## gas-phase dissociative electron attachment e⁻ + GaMe2(NCO) → GaMe(NCO)⁻ + CH3
B2GP-PLYP-D3(BJ)//ωB97X-D3(BJ) results
remark: not checked against measurements
reaction threshold energy from thermochemistry at 0 K: 1.26 eV